Relaxed structures from a DFT study of these cases:
- an As dangling bond (backed by one As, one Ga and one In) with added S near the interface of Al2O3 on As-terminated In0.5Ga0.5As(001)
- an As dangling bond (backed by one As, one Ga and one In) near the interface of Al2O3 on As-terminated In0.5Ga0.5As(001)

They can include metastable forms and reference structures, such as a clean host or a free molecule. Learned potentials proposed many of the starting structures, and made any amorphous part.

A periodic cell (Al58As56Ga24H3In24O81S, net moment 1 μB), relaxed in r2SCAN:
247
Lattice="11.849 0 0 0 11.7451 0 -0.5169 -0.4714 31.2563" pbc="T T T"
As 0.93 0.746 0.221
As 7.941 2.073 0.236
As 4.139 4.714 0.208
As 8.112 7.742 0.254
As 10.645 4.842 0.401
H 5.246 5.739 0.402
As 0.668 6.507 0.491
As 3.463 9.362 0.642
As 9.593 9.704 0.641
In 11.798 2.763 1.563
In 5.786 8.723 1.559
Ga 2.644 11.478 1.608
Ga 8.515 0.01 1.746
In 5.717 2.949 1.686
Ga 2.618 5.722 1.901
Ga 9 5.947 1.86
In 11.688 8.617 1.882
As 4.098 1.316 3.016
As 10.075 1.396 3.11
As 7.381 4.426 3.116
As 4.174 7.199 3.188
As 7.241 10.184 3.211
As 1.408 4.126 3.299
As 1.385 10.142 3.307
As 10.127 7.297 3.515
In 5.644 -0.07 4.644
Ga 8.68 2.841 4.58
Ga 2.837 2.736 4.677
In 5.704 5.725 4.696
Ga 2.796 8.648 4.682
In 11.576 11.631 4.67
In 11.707 5.654 4.778
Ga 8.639 8.764 4.766
As 1.408 1.31 6.13
As 7.307 1.376 6.085
As 4.112 10.167 6.149
As 4.152 4.216 6.169
As 10.009 4.242 6.164
As 1.437 7.196 6.174
As 7.27 7.244 6.163
As 10.018 10.198 6.202
Ga 8.651 -0.073 7.607
In 11.662 2.792 7.603
Ga 2.773 5.708 7.608
Ga 8.655 5.768 7.601
In 11.644 8.677 7.613
Ga 2.744 11.604 7.627
In 5.744 2.783 7.652
In 5.702 8.716 7.652
As 4.119 1.323 9.111
As 10.04 1.349 9.071
As 1.393 4.274 9.085
As 7.302 4.313 9.095
As 4.098 7.197 9.067
As 10.022 7.222 9.082
As 1.375 10.156 9.095
As 7.313 10.201 9.097
Ga 8.698 2.842 10.508
In 11.606 5.727 10.54
Ga 2.723 8.642 10.528
In 5.729 -0.112 10.612
In 11.638 -0.099 10.561
Ga 2.756 2.81 10.563
In 5.662 5.751 10.57
Ga 8.672 8.721 10.557
As 1.358 1.396 12.044
As 7.347 1.435 12.011
As 10.049 4.234 12.032
As 1.334 7.197 12.008
As 7.263 7.244 11.992
As 4.116 10.08 11.972
As 10.073 10.174 12.041
As 4.088 4.274 12.076
Ga 2.748 -0.174 13.361
Ga 8.761 0.004 13.444
Ga 8.609 5.715 13.374
Ga 2.643 5.722 13.506
In -0.209 8.67 13.531
In 5.668 8.651 13.544
In -0.186 2.868 13.619
In 5.768 2.864 13.553
As 4.086 1.296 14.79
As 9.892 7.17 14.833
As 7.296 10.342 14.776
As 1.445 10.164 14.913
As 3.988 7.15 14.961
As 10.11 1.374 15.117
As 7.308 4.425 15.052
As 1.329 4.367 15.19
Ga 8.512 8.757 16.149
In 5.623 -0.112 16.351
Ga 2.758 2.622 16.411
Ga 2.927 8.86 16.44
Ga 8.695 2.941 16.471
In 11.403 5.888 16.536
In 0.003 -0.086 16.555
In 5.499 5.728 16.559
As 6.589 7.959 17.527
As 10.37 9.659 17.514
H 8.428 0.324 17.734
As 4.577 3.533 17.741
As 2.167 0.653 17.787
As 7.333 1.377 17.758
As 4.83 9.677 17.879
As 9.949 4.432 18.232
As -0.248 7.805 18.406
S 1.895 8.367 18.447
Al 3.012 3.953 19.429
O 1.401 4.653 19.732
Al -0.163 3.729 19.844
O 6.877 5.88 19.811
O 9.675 11.425 19.764
Al 6.948 7.82 19.928
O 0.008 1.943 19.964
Al 8.632 5.671 19.959
Al 1.593 1.059 20.096
Al 7.465 1.736 20.186
O 6.976 9.579 20.206
O 4.518 0.347 20.319
O 8.784 7.451 20.396
Al 10.425 1.014 20.504
O 9.146 2.289 20.516
O 3.823 5.159 20.546
Al 8.354 10.643 20.525
O 2.76 2.5 20.649
Al 5.621 10.785 20.557
O 6.1 2.786 20.705
Al 4.504 1.952 20.783
O 7.136 0.145 20.902
Al 5.475 5.736 20.869
Al 2.128 5.859 21.009
O 5.472 7.501 21.086
O 1.168 -0.114 21.298
O 2.662 7.493 21.476
O 11.147 3.865 21.568
O 8.74 4.93 21.591
O 0.39 6.398 21.603
Al 9.889 8.209 21.644
O -0.281 8.896 21.87
O 9.15 9.832 21.884
Al 9.352 3.299 22.002
Al 4.168 8.306 22.021
O 4.753 10.024 21.996
O 10.52 0.721 22.282
O 6.249 5.122 22.398
Al 1.104 7.846 22.41
Al 0.683 10.399 22.38
O 4.424 2.652 22.505
Al 6.194 3.323 22.46
O 1.99 4.758 22.472
O 7.807 2.533 22.634
Al 0.194 4.984 22.612
Al 2.722 3.204 22.74
Al 7.941 5.884 22.91
O 9.316 7.135 22.978
O 1.955 9.396 23.056
Al 9.762 10.811 23.224
Al 11.429 1.824 23.341
O 1.254 2.413 23.307
Al 4.816 10.965 23.559
O 5.91 0.736 23.736
O 10.117 2.984 23.663
O 4.136 7.716 23.733
O 11.437 10.727 23.831
O 8.493 -0.001 23.999
Al 7.497 1.457 24.003
O 3.553 0.506 24.107
O 1.253 7.285 24.109
O 7.118 7.05 24.221
O 6.131 3.144 24.308
O -0.386 5.153 24.306
Al 4.653 1.932 24.424
O 8.331 4.839 24.374
O 6.156 9.993 24.36
O 9.084 9.418 24.53
O 3.236 3.299 24.611
Al 8.84 7.695 24.612
Al 2.609 8.554 24.57
Al 5.428 7.179 24.79
O 3.792 9.963 24.849
Al 9.976 4.28 24.888
O -0.02 1.399 25.028
Al 7.737 10.427 24.953
Al 6.702 4.613 25.105
Al 1.541 2.391 25.207
O 5.145 5.473 25.271
Al 0.844 6.046 25.324
Al -0.108 -0.293 25.408
Al 3.042 -0.304 25.664
O 7.92 1.648 25.796
Al 3.632 4.607 25.806
O 2.509 5.893 25.943
O 1.379 10.734 25.945
O 9.597 6.943 25.952
Al 5.338 9.844 25.983
O 0.997 3.695 26.231
O 2.476 1.299 26.273
O 4.958 1.959 26.252
O 5.359 8.086 26.321
O 2.266 8.43 26.331
O 9.879 3.442 26.439
O 10.332 0.017 26.483
Al 9.549 1.649 26.593
O 7.129 10.254 26.59
Al 6.576 2.309 26.753
O 6.843 4.073 26.751
O 0.325 6.683 26.908
O 4.434 11.104 26.877
Al 10.617 7.526 27.232
O 11.168 9.227 27.261
Al 1.162 9.542 27.345
O 3.534 3.843 27.447
Al 3.519 2.023 27.529
Al 2.172 6.97 27.475
Al 1.12 3.649 27.973
Al 10.639 10.798 27.99
Al 5.229 7.609 28.052
Al 9.709 3.695 28.291
Al 6.774 4.828 28.346
O 3.858 6.515 28.253
Al 7.702 10.008 28.255
O 9.396 1.919 28.364
O 6.914 2.002 28.42
O 6.609 6.563 28.423
O 8.411 8.453 28.369
O 0.477 11.111 28.379
O 1.864 2.119 28.607
Al 4.764 11.203 28.644
O 11.368 4.094 28.678
O 1.705 5.276 28.703
O 1.787 8.426 28.667
O 9.064 11.1 28.721
O 8.483 4.897 28.756
O 10.357 6.747 28.827
O 4.716 9.145 28.789
O 4.466 1.325 28.897
Al 3.636 4.877 28.974
O 6.559 11.158 29.013
Al 8.455 6.846 29.088
Al 8.017 0.794 29.204
O 5.441 4.081 29.217
O 2.985 11.025 29.179
Al 1.563 0.449 29.344
Al -0.067 5.724 29.339
Al 3.071 9.263 29.588
Al 5.686 2.337 29.694
H 9.5 9.439 30.469

A periodic cell (Al58As56Ga24H3In24O81S, charge +1), relaxed in r2SCAN:
247
Lattice="11.849 0 0 0 11.7451 0 -0.5169 -0.4714 31.2563" pbc="T T T"
As 0.939 0.737 0.224
As 4.153 4.714 0.214
As 7.971 2.08 0.256
As 8.13 7.746 0.259
As 10.656 4.835 0.405
H 5.262 5.735 0.422
As 0.678 6.501 0.506
As 3.479 9.354 0.64
As 9.612 9.705 0.644
In 11.814 2.757 1.56
In 5.804 8.726 1.552
Ga 2.658 11.469 1.605
Ga 8.535 0.008 1.748
In 5.732 2.939 1.687
Ga 2.632 5.715 1.906
Ga 9.015 5.943 1.861
In 11.701 8.613 1.886
As 4.113 1.305 3.013
As 10.096 1.39 3.109
As 7.397 4.419 3.111
As 4.193 7.193 3.179
As 7.262 10.177 3.209
As 1.427 4.113 3.297
As 1.404 10.132 3.305
As 10.144 7.29 3.517
Ga 8.698 2.832 4.568
In 5.662 11.665 4.635
Ga 2.856 2.722 4.67
In 5.721 5.718 4.683
Ga 2.816 8.636 4.669
In 11.594 11.621 4.66
In 11.728 5.643 4.768
Ga 8.655 8.756 4.761
As 1.427 1.292 6.12
As 7.329 1.364 6.074
As 4.132 10.15 6.136
As 4.175 4.204 6.158
As 10.028 4.23 6.151
As 1.466 7.179 6.164
As 7.288 7.229 6.155
As 10.04 10.19 6.196
Ga 8.671 -0.082 7.593
In 5.768 2.771 7.631
In 11.677 2.773 7.58
Ga 2.802 5.692 7.595
Ga 8.675 5.753 7.58
In 5.716 8.699 7.633
In 11.665 8.655 7.584
Ga 2.763 11.581 7.606
As 4.144 1.298 9.08
As 10.058 1.343 9.065
As 1.415 4.251 9.059
As 7.331 4.293 9.081
As 4.133 7.172 9.066
As 10.044 7.204 9.058
As 1.399 10.124 9.076
As 7.332 10.181 9.074
In 11.652 -0.132 10.52
Ga 2.778 2.779 10.513
Ga 8.714 2.832 10.507
In 11.621 5.697 10.499
Ga 2.744 8.611 10.505
Ga 8.691 8.7 10.518
In 5.754 -0.128 10.579
In 5.71 5.73 10.563
As 4.146 10.056 11.938
As 1.385 1.357 11.988
As 7.365 1.407 12.002
As 4.128 4.219 12.027
As 10.074 4.232 12.033
As 1.346 7.153 11.977
As 7.333 7.216 11.994
As 10.065 10.161 12.007
Ga 2.782 -0.189 13.309
Ga 8.764 -0.026 13.438
Ga 2.668 5.648 13.422
Ga 8.683 5.726 13.422
In -0.18 2.793 13.549
In 5.798 2.84 13.54
In -0.216 8.648 13.452
In 5.708 8.63 13.488
As 4.125 1.248 14.764
As 4.04 7.068 14.842
As 1.42 10.158 14.806
As 7.295 10.319 14.795
As 9.975 7.204 14.93
As 7.334 4.415 15.043
As 10.112 1.353 15.098
As 1.401 4.223 15.091
Ga 8.382 8.678 16.188
Ga 2.891 8.769 16.198
In 5.581 -0.181 16.382
Ga 2.786 2.502 16.399
In -0.236 5.806 16.448
In -0.013 -0.148 16.488
Ga 8.706 2.93 16.463
In 5.475 5.66 16.526
As 6.437 7.922 17.54
As 10.245 9.732 17.615
H 8.434 0.326 17.746
As 4.563 3.498 17.724
S 1.498 7.428 17.691
As 2.138 0.532 17.772
As 7.327 1.366 17.78
As 4.591 9.599 17.828
As 10.029 4.536 18.232
As 11.31 7.981 18.598
Al 3.036 3.978 19.424
O 9.715 -0.242 19.743
O 1.432 4.679 19.756
O 6.899 5.924 19.816
O 0.034 1.994 19.943
Al -0.131 3.777 19.872
Al 6.935 7.876 19.922
Al 8.652 5.733 19.975
Al 1.598 1.078 20.061
O 6.976 9.659 20.147
Al 7.492 1.779 20.221
O 4.609 0.367 20.3
O 8.779 7.52 20.399
Al 10.452 1.086 20.508
O 9.17 2.362 20.512
O 2.792 2.482 20.526
O 3.85 5.193 20.532
Al 8.405 10.683 20.483
O 6.106 2.811 20.712
Al 5.716 10.867 20.691
Al 4.509 1.972 20.774
Al 5.495 5.779 20.872
O 7.222 0.188 20.972
Al 2.159 5.882 21.014
O 5.485 7.551 21.088
O 1.174 -0.087 21.277
O 2.672 7.55 21.413
O 11.177 3.895 21.595
O 8.764 4.984 21.6
O 0.419 6.425 21.6
Al 9.892 8.259 21.666
O -0.266 8.928 21.869
O 9.17 9.886 21.865
Al 9.367 3.351 22.02
Al 4.173 8.352 22.023
O 4.792 10.066 22.036
O 10.537 0.787 22.283
O 6.259 5.158 22.396
Al 1.125 7.884 22.395
Al 0.7 10.438 22.38
O 4.403 2.695 22.49
Al 6.19 3.358 22.462
O 2.025 4.809 22.494
O 7.817 2.581 22.631
Al 0.22 5.026 22.631
Al 2.752 3.281 22.863
Al 7.945 5.924 22.924
O 9.327 7.176 22.983
O 1.988 9.432 23.034
Al 9.77 10.866 23.215
O 1.273 2.469 23.345
Al 11.441 1.882 23.358
Al 4.829 11.003 23.603
O 5.921 0.781 23.721
O 10.125 3.037 23.684
O 4.143 7.744 23.724
O 11.447 10.765 23.817
O 8.51 0.046 24.006
Al 7.509 1.502 24.006
O 3.571 0.539 24.138
O 1.271 7.332 24.094
O 7.127 7.103 24.209
O 6.132 3.177 24.305
O -0.366 5.197 24.322
O 8.332 4.88 24.388
O 6.178 10.051 24.389
Al 4.675 1.957 24.458
O 9.099 9.462 24.518
Al 8.849 7.739 24.618
Al 2.622 8.594 24.573
O 3.269 3.333 24.655
Al 5.438 7.212 24.789
Al 9.986 4.333 24.913
O 3.809 9.99 24.862
O -0.016 1.418 25.034
Al 7.765 10.475 24.975
Al 6.709 4.633 25.124
Al 1.537 2.399 25.254
O 5.16 5.508 25.281
Al 0.849 6.119 25.326
Al -0.106 -0.277 25.409
Al 3.055 -0.283 25.69
O 7.928 1.682 25.803
Al 3.65 4.649 25.844
O 2.505 5.916 25.947
O 9.611 6.977 25.949
O 1.388 10.752 25.934
Al 5.367 9.871 26.008
O 2.491 1.316 26.303
O 4.98 1.978 26.273
O 1.003 3.697 26.27
O 5.373 8.112 26.323
O 2.277 8.452 26.331
O 10.337 0.041 26.487
O 9.887 3.477 26.454
Al 9.562 1.682 26.6
O 7.161 10.274 26.609
Al 6.594 2.328 26.785
O 6.847 4.093 26.767
O 0.329 6.728 26.911
O 4.454 11.127 26.893
Al 10.613 7.563 27.25
O 11.178 9.261 27.266
Al 1.172 9.565 27.347
O 3.555 3.869 27.47
Al 2.177 6.993 27.489
Al 3.535 2.049 27.558
Al 1.131 3.669 28.005
Al 10.659 10.832 28
Al 5.242 7.63 28.055
Al 9.724 3.716 28.312
O 3.871 6.534 28.251
Al 7.733 10.023 28.275
O 9.415 1.939 28.372
O 6.937 2.025 28.448
Al 6.788 4.854 28.361
O 6.625 6.59 28.426
O 8.45 8.466 28.365
O 0.503 11.142 28.372
O 1.889 2.144 28.637
O -0.467 4.114 28.703
O 1.714 5.31 28.711
O 1.802 8.454 28.669
O 9.089 11.12 28.742
Al 4.787 11.225 28.662
O 8.497 4.921 28.766
O 10.374 6.765 28.84
O 4.734 9.166 28.792
O 4.491 1.346 28.915
Al 3.654 4.904 28.995
O 6.583 11.173 29.027
Al 8.473 6.864 29.101
Al 8.039 0.81 29.225
O 5.461 4.107 29.237
O 3.008 11.048 29.194
Al 1.584 0.467 29.36
Al -0.055 5.746 29.358
Al 3.088 9.284 29.592
Al 5.705 2.363 29.72
H 9.526 9.437 30.474

A periodic cell (Al58As56Ga24H3In24O81S, charge +1), relaxed in HSE06:
247
Lattice="11.849 0 0 0 11.7451 0 -0.5169 -0.4714 31.2563" pbc="T T T"
As 0.914 0.698 0.212
As 4.151 4.69 0.213
As 7.975 2.062 0.273
As 8.108 7.718 0.267
As 10.626 4.773 0.393
H 5.252 5.711 0.451
As 0.632 6.444 0.507
As 3.438 9.292 0.636
As 9.583 9.662 0.66
In 5.768 8.689 1.548
In 11.784 2.704 1.56
Ga 2.627 11.419 1.596
In 5.698 2.888 1.679
Ga 8.982 5.883 1.846
Ga 8.508 11.71 1.753
Ga 2.6 5.671 1.893
In 11.666 8.555 1.884
As 4.083 1.254 3.002
As 10.071 1.339 3.112
As 7.356 4.363 3.103
As 4.164 7.148 3.168
As 7.224 10.13 3.201
As 1.389 4.069 3.286
As 1.365 10.081 3.293
As 10.108 7.229 3.505
Ga 8.66 2.777 4.564
In 5.622 11.609 4.628
Ga 2.815 2.668 4.659
In 5.679 5.662 4.671
Ga 2.776 8.582 4.659
Ga 8.612 8.692 4.749
In 11.556 11.556 4.658
In 11.687 5.588 4.759
As 1.384 1.235 6.111
As 7.284 1.305 6.065
As 4.138 4.148 6.146
As 9.994 4.174 6.144
As 7.243 7.167 6.147
As 4.093 10.096 6.128
As 1.417 7.125 6.154
As 9.999 10.121 6.185
In 5.723 2.71 7.62
In 11.637 2.714 7.57
Ga 2.755 5.634 7.582
Ga 8.631 5.686 7.575
In 5.672 8.637 7.62
In 11.619 8.592 7.58
Ga 2.719 11.523 7.6
Ga 8.623 11.594 7.58
As 10.021 1.269 9.041
As 4.104 1.24 9.074
As 1.367 4.192 9.052
As 7.281 4.225 9.076
As 4.088 7.115 9.051
As 10.005 7.134 9.056
As 1.343 10.068 9.068
As 7.276 10.119 9.068
Ga 2.736 2.723 10.507
Ga 8.671 2.742 10.482
In 11.576 5.626 10.503
In 5.652 5.664 10.544
Ga 2.694 8.553 10.491
Ga 8.64 8.631 10.503
In 11.609 11.56 10.517
In 5.696 11.549 10.578
As 4.075 10.006 11.94
As 1.33 1.312 11.991
As 7.314 1.336 11.998
As 10.038 4.117 12.01
As 4.085 4.159 12.027
As 1.303 7.093 11.968
As 7.267 7.149 11.97
As 10.022 10.098 11.989
Ga 8.618 5.608 13.346
Ga 2.72 11.521 13.318
Ga 8.699 -0.122 13.427
Ga 2.612 5.579 13.423
In 11.594 8.595 13.428
In 5.749 2.769 13.534
In 5.651 8.576 13.46
In -0.213 2.729 13.587
As 4.086 1.196 14.783
As 3.997 7.011 14.824
As 9.922 7.077 14.796
As 1.336 10.125 14.819
As 7.218 10.244 14.787
As 7.289 4.352 15.026
As 10.046 1.27 15.125
As 1.319 4.216 15.129
Ga 8.366 8.508 16.029
Ga 2.872 8.737 16.144
In 5.55 -0.23 16.405
Ga 2.745 2.504 16.387
In -0.045 -0.154 16.538
Ga 8.658 2.896 16.481
In 5.444 5.622 16.509
In 11.481 5.809 16.454
S 1.132 7.621 17.525
As 6.407 7.877 17.517
As 4.554 3.464 17.712
H 8.405 0.299 17.768
As 2.137 0.51 17.781
As 7.294 1.341 17.802
As 4.551 9.526 17.801
As 9.605 9.515 17.861
As 10.027 4.543 18.27
As -0.056 9.269 18.522
Al 3.071 3.974 19.446
O 9.85 -0.147 19.76
O 1.48 4.705 19.768
O 6.928 5.937 19.835
Al -0.098 3.831 19.899
Al 6.956 7.88 19.916
O 0.084 2.057 19.968
Al 8.677 5.747 20.007
Al 1.608 1.09 20.073
O 6.997 9.654 20.143
Al 7.53 1.784 20.239
O 4.685 0.35 20.349
Al 8.513 10.664 20.314
O 8.82 7.523 20.405
Al 10.498 1.179 20.55
O 9.188 2.42 20.531
O 2.835 2.462 20.506
O 3.886 5.194 20.545
O 6.129 2.797 20.739
Al 4.537 1.954 20.804
Al 5.814 10.876 20.752
O 7.331 0.167 20.927
Al 5.525 5.789 20.889
Al 2.201 5.884 21.041
O 5.511 7.556 21.099
O 1.165 -0.069 21.286
O 2.705 7.559 21.418
O 11.205 3.921 21.625
O 8.782 5.005 21.633
O 0.461 6.425 21.602
Al 9.877 8.288 21.692
O 9.206 9.932 21.806
O -0.258 8.913 21.856
Al 4.207 8.362 22.032
Al 9.384 3.378 22.054
O 4.837 10.069 22.063
O 10.546 0.863 22.316
O 6.276 5.16 22.413
Al 1.148 7.894 22.386
Al 0.69 10.44 22.37
O 4.413 2.708 22.506
Al 6.208 3.36 22.479
O 2.06 4.822 22.519
O 7.838 2.596 22.657
Al 0.254 5.045 22.66
Al 2.782 3.306 22.916
Al 7.952 5.933 22.95
O 9.311 7.199 22.996
O 1.985 9.445 23.026
Al 9.76 10.93 23.161
Al -0.386 1.934 23.385
O 1.297 2.503 23.378
Al 4.84 11.016 23.62
O 5.934 0.8 23.719
O 10.147 3.082 23.714
O 4.154 7.759 23.733
O 11.427 10.779 23.792
O 8.515 0.067 24.017
Al 7.518 1.522 24.027
O 1.291 7.347 24.087
O 3.593 0.55 24.159
O 7.124 7.102 24.237
O 6.148 3.186 24.323
O -0.344 5.225 24.348
O 8.342 4.9 24.417
O 6.182 10.079 24.412
Al 4.695 1.963 24.482
O 9.085 9.473 24.49
Al 8.843 7.758 24.63
Al 2.629 8.613 24.567
O 3.297 3.339 24.688
Al 5.436 7.219 24.807
Al 10 4.367 24.945
O 3.814 10 24.868
O 0.011 1.419 25.035
Al 7.778 10.491 24.977
Al 6.713 4.651 25.138
Al 1.555 2.393 25.281
O 5.157 5.516 25.297
Al 0.858 6.169 25.338
Al -0.11 -0.276 25.39
Al 3.064 -0.281 25.7
O 7.938 1.695 25.821
Al 3.65 4.659 25.872
O 1.387 10.756 25.917
O 2.501 5.922 25.964
O 9.627 7.007 25.952
Al 5.38 9.879 26.022
O 2.51 1.311 26.324
O 4.997 1.98 26.291
O 1.025 3.679 26.298
O 5.375 8.122 26.337
O 2.271 8.457 26.319
O 10.357 0.067 26.492
O 9.895 3.493 26.477
Al 9.57 1.7 26.618
O 7.18 10.272 26.613
Al 6.606 2.345 26.8
O 6.846 4.108 26.779
O 0.334 6.751 26.929
O 4.459 11.122 26.906
Al 10.611 7.584 27.265
O 11.182 9.28 27.272
Al 1.173 9.573 27.338
O 3.567 3.873 27.49
Al 2.186 7.01 27.495
Al 3.549 2.052 27.575
Al 1.149 3.666 28.027
Al 10.681 10.856 28.002
Al 5.245 7.637 28.069
Al 9.733 3.724 28.343
O 3.874 6.541 28.262
Al 7.755 10.028 28.275
O 9.423 1.947 28.387
Al 6.793 4.864 28.374
O 6.627 6.599 28.435
O 8.465 8.469 28.377
O 0.529 11.146 28.365
O 6.952 2.038 28.46
O 1.91 2.144 28.659
O -0.453 4.117 28.713
O 1.723 5.314 28.725
O 1.819 8.473 28.657
O 9.107 11.127 28.741
Al 4.802 11.228 28.671
O 8.5 4.934 28.772
O 10.379 6.769 28.845
O 4.746 9.171 28.81
O 4.511 1.348 28.923
Al 3.657 4.91 29.008
O 6.601 11.175 29.024
Al 8.477 6.869 29.111
Al 8.046 0.81 29.23
O 3.034 11.056 29.227
O 5.473 4.115 29.255
Al -0.045 5.753 29.348
Al 1.6 0.465 29.372
Al 3.097 9.29 29.6
Al 5.717 2.37 29.728
H 9.484 9.413 30.49

A periodic cell (Al58As56Ga24H3In24O81S, net moment 1 μB), relaxed in HSE06:
247
Lattice="11.849 0 0 0 11.7451 0 -0.5169 -0.4714 31.2563" pbc="T T T"
As 0.931 0.722 0.205
As 4.154 4.697 0.195
As 7.973 2.079 0.254
As 8.115 7.732 0.259
As 10.63 4.784 0.378
H 5.255 5.719 0.435
As 0.637 6.455 0.487
As 3.449 9.313 0.63
As 9.592 9.675 0.651
In 5.774 8.699 1.55
In 11.789 2.72 1.557
Ga 2.635 11.436 1.596
Ga 8.514 -0.021 1.744
In 5.702 2.903 1.671
Ga 8.988 5.896 1.837
Ga 2.605 5.681 1.879
In 11.673 8.562 1.879
As 4.091 1.268 3.002
As 10.074 1.352 3.105
As 7.361 4.377 3.097
As 4.167 7.155 3.162
As 7.231 10.146 3.196
As 1.395 4.084 3.28
As 1.368 10.092 3.288
As 10.114 7.239 3.5
Ga 8.663 2.79 4.565
In 5.627 11.619 4.632
Ga 2.817 2.681 4.661
In 5.683 5.673 4.673
Ga 2.779 8.592 4.659
In 11.558 11.568 4.658
In 11.692 5.598 4.763
Ga 8.618 8.705 4.75
As 1.385 1.247 6.11
As 7.289 1.317 6.066
As 4.141 4.158 6.148
As 9.998 4.184 6.145
As 7.245 7.182 6.145
As 4.097 10.103 6.127
As 1.423 7.134 6.154
As 10.003 10.134 6.188
In 5.724 2.718 7.629
In 11.636 2.722 7.583
Ga 2.758 5.643 7.594
Ga 8.635 5.702 7.58
In 5.674 8.647 7.633
In 11.622 8.6 7.587
Ga 2.719 11.531 7.604
Ga 8.624 11.605 7.593
As 4.106 1.242 9.074
As 10.021 1.28 9.054
As 1.366 4.202 9.06
As 7.283 4.24 9.072
As 4.093 7.122 9.061
As 10.007 7.149 9.06
As 1.348 10.071 9.069
As 7.276 10.13 9.078
Ga 2.734 2.72 10.516
Ga 8.667 2.765 10.498
In 11.576 5.641 10.52
Ga 2.696 8.558 10.511
Ga 8.647 8.647 10.527
In 11.603 11.551 10.528
In 5.663 5.673 10.562
In 5.688 11.552 10.599
As 1.335 1.294 11.986
As 7.306 1.352 11.996
As 10.033 4.144 12.022
As 4.088 4.159 12.023
As 1.301 7.104 11.987
As 7.277 7.158 11.984
As 4.077 10.001 11.964
As 10.021 10.107 12.016
Ga 2.624 5.579 13.433
Ga 8.631 5.64 13.395
Ga 2.701 11.498 13.354
Ga 8.703 -0.076 13.451
In 5.663 8.573 13.494
In 11.596 8.601 13.475
In -0.224 2.71 13.566
In 5.74 2.772 13.551
As 4.073 1.192 14.794
As 4.005 7.004 14.845
As 7.236 10.252 14.786
As 9.918 7.113 14.865
As 1.314 10.138 14.878
As 7.274 4.359 15.039
As 10.076 1.274 15.119
As 1.338 4.16 15.09
Ga 8.446 8.648 16.149
Ga 2.838 8.715 16.176
Ga 2.705 2.446 16.419
Ga 8.669 2.878 16.444
In 11.534 5.76 16.41
In 5.542 11.495 16.389
In 5.447 5.624 16.554
In -0.196 11.446 16.662
As 6.429 7.893 17.506
S 1.359 7.346 17.551
H 8.401 0.281 17.723
As 4.521 3.434 17.738
As 2.047 0.486 17.792
As 7.295 1.322 17.769
As 4.551 9.522 17.809
As 9.97 9.669 17.794
As 10.017 4.532 18.237
As 11.405 8.077 18.753
Al 3.043 3.99 19.455
O 9.727 -0.076 19.751
O 1.455 4.709 19.786
O 6.911 5.932 19.818
Al -0.124 3.837 19.889
Al 6.944 7.892 19.896
O 0.068 2.062 19.991
Al 8.665 5.756 19.978
Al 1.597 1.095 20.088
O 6.982 9.672 20.122
Al 7.541 1.771 20.199
O 4.645 0.375 20.319
O 8.77 7.532 20.42
Al 8.469 10.68 20.35
Al 10.47 1.193 20.543
O 9.176 2.447 20.531
O 3.874 5.208 20.547
O 2.808 2.504 20.608
O 6.159 2.81 20.716
Al 5.77 10.89 20.706
Al 4.555 1.99 20.75
O 7.276 0.181 20.943
Al 5.52 5.798 20.879
Al 2.188 5.899 21.045
O 5.506 7.565 21.094
O 1.164 -0.06 21.308
O 2.698 7.572 21.428
O 11.19 3.94 21.619
O 8.777 5.021 21.612
O 0.462 6.437 21.631
Al 9.888 8.293 21.666
O 9.207 9.94 21.806
O -0.261 8.934 21.911
Al 9.379 3.399 22.045
Al 4.203 8.374 22.022
O 4.822 10.085 22.043
O 10.535 0.853 22.306
O 6.28 5.171 22.406
Al 1.144 7.904 22.406
Al 0.696 10.45 22.39
O 4.453 2.7 22.489
Al 6.225 3.368 22.459
O 2.06 4.813 22.509
O 7.848 2.609 22.667
Al 0.259 5.039 22.657
Al 2.775 3.257 22.787
Al 7.959 5.953 22.925
O 9.322 7.21 22.985
O 1.991 9.456 23.043
Al 9.772 10.936 23.159
O 1.292 2.49 23.334
Al 11.46 1.927 23.368
Al 4.847 11.026 23.602
O 5.943 0.798 23.74
O 10.152 3.082 23.703
O 4.16 7.776 23.728
O 11.435 10.808 23.808
O 8.521 0.071 24.013
Al 7.524 1.527 24.021
O 3.593 0.56 24.134
O 1.301 7.354 24.105
O 7.132 7.109 24.232
O 6.154 3.199 24.314
O -0.34 5.228 24.344
Al 4.693 1.982 24.446
O 8.354 4.915 24.397
O 6.184 10.068 24.391
O 9.093 9.48 24.491
O 3.285 3.34 24.631
Al 8.857 7.764 24.616
Al 2.639 8.621 24.568
Al 5.443 7.232 24.795
Al 10.005 4.37 24.926
O 3.821 10.015 24.863
O 0.02 1.452 25.031
Al 7.775 10.491 24.958
Al 6.719 4.671 25.107
Al 1.58 2.426 25.231
O 5.159 5.527 25.274
Al 0.872 6.153 25.337
Al -0.093 -0.239 25.395
Al 3.07 -0.259 25.681
O 7.948 1.71 25.812
Al 3.648 4.658 25.823
O 9.635 7.022 25.948
O 1.397 10.778 25.923
O 2.524 5.941 25.959
Al 5.38 9.893 26.005
O 2.513 1.336 26.297
O 4.996 2.004 26.268
O 1.049 3.715 26.262
O 5.379 8.135 26.328
O 2.285 8.479 26.323
O 10.371 0.09 26.493
O 9.903 3.508 26.465
Al 9.576 1.718 26.608
O 7.177 10.29 26.598
Al 6.607 2.37 26.769
O 6.856 4.133 26.755
O 0.349 6.755 26.929
O 4.464 11.144 26.892
Al 10.629 7.595 27.25
O 11.192 9.292 27.271
Al 1.184 9.592 27.336
Al 3.556 2.07 27.545
O 3.571 3.89 27.46
Al 2.203 7.028 27.484
Al 1.163 3.686 27.994
Al 10.685 10.87 27.995
Al 5.254 7.655 28.059
Al 9.74 3.744 28.327
O 3.884 6.563 28.263
Al 7.752 10.051 28.26
O 9.427 1.969 28.378
O 6.952 2.06 28.434
Al 6.801 4.882 28.35
O 6.635 6.616 28.424
O 8.456 8.494 28.379
O 0.532 11.161 28.366
O 1.912 2.161 28.633
O -0.442 4.137 28.684
O 1.738 5.324 28.71
O 1.826 8.488 28.656
O 9.107 11.147 28.727
Al 4.805 11.25 28.654
O 8.507 4.952 28.758
O 10.384 6.789 28.831
O 4.754 9.191 28.799
O 4.51 1.369 28.904
Al 3.667 4.923 28.982
O 6.603 11.201 29.009
Al 8.481 6.888 29.098
Al 8.048 0.835 29.209
O 5.478 4.134 29.231
O 3.039 11.074 29.215
Al -0.032 5.772 29.32
Al 1.608 0.486 29.358
Al 3.107 9.308 29.593
Al 5.72 2.389 29.704
H 9.492 9.422 30.48
